DFT results

| Formula | Space group | Method | Maximum p-type thermoelectric figure of merit at 600 K (κL scaled from 300 K) |
|---|---|---|---|
| Y₂O₂(O₂) | C2/m, #12 | derived from AMSET without the carriers' screening of phonons (r²SCAN's bands fitted to HSE06's, with spin-orbit coupling), and from the phonons' Boltzmann equation (r²SCAN) | 0.0254 |
| Sc2O2S | P63/mmc | derived from AMSET without the carriers' screening of phonons (r²SCAN's bands fitted to HSE06's, with spin-orbit coupling), and from the phonons' Boltzmann equation (r²SCAN+rVV10) | 0.053 |